First-principles data

* amorphous InGaZnO4 (cooled at 3 K/ps), O atom (bonded to 1 In, 1 Ga and 1 Zn; 2.85 Å from the defect) at interstitial H (charge -1; as H on metal; nearest metals Zn at 1.8 Å, In at 2.0 Å, Zn at 2.1 Å, Ga at 3.1 Å and Ga at 3.4 Å): r²SCAN (remark: such values missed their lab check; a learned potential made the glass; usually not the lowest form at this charge; includes a lasting rearrangement of the glass) electric quadrupole coupling constant C_Q of the O-17 nucleus -4.00 MHz, η_Q 0.70